When the niobium-zirconium pair (Nb_Hf–Zr_Hf) in monoclinic hafnium oxide (charge 0, spin 1/2, about C1 symmetry, nucleus: O with 1 Nb at 2.04 Å, 1 Zr at 2.04 Å and 1 Hf at 2.14 Å, 2.04 Å from the atom with the most spin) is calculated with PBEsol on HSE06 geometries, the isotropic part of the ¹⁷O hyperfine tensor is 4.31 MHz, the ¹⁷O anisotropic HFCC A_aniso (A∥ = A_iso + 2A_aniso) is -3.25 MHz and the integrated spin magnetization in the atom's Voronoi volume is 0.035 electrons.
We ran DD-PBE0 on HSE06 geometries on the zinc-vacancy pair (Zn_Al–v_O) in α-alumina (R-3c, No. 167) (charge 0, spin 1/2, about C1 symmetry, nucleus: O with 3 Al at 1.80 to 1.94 Å and 1 Zn at 2.17 Å, 2.17 Å from the atom with the most spin) and found that its isotropic part of the ¹⁷O hyperfine tensor is -23.9 MHz, its ¹⁷O anisotropic HFCC A_aniso (A∥ = A_iso + 2A_aniso) is -5.07 MHz and its integrated spin magnetization in the atom's Voronoi volume is 0.030 electrons.
We ran DFT-HSE06 on Ga on Zr's site next to Ta on Zr's site in monoclinic ZrO2 (P21/c) (charge -1, spin 1/2, about C1 symmetry, nucleus: O with 1 Ga at 2.07 Å, 2 Zr at 2.17 to 2.42 Å and 1 Ta at 2.22 Å, 2.22 Å from the atom with the most spin) and found that its isotropic part of the ¹⁷O hyperfine tensor is 0.16 MHz, its ¹⁷O anisotropic HFCC A_aniso (A∥ = A_iso + 2A_aniso) is -3.24 MHz, its ¹⁷O quadrupolar coupling constant CQ is -2.53 MHz, its η is 0.71, its integrated spin magnetization in the atom's Voronoi volume is 0.029 electrons and its net p-electron spin within the atom's projector augmented-wave sphere is 0.005 electrons.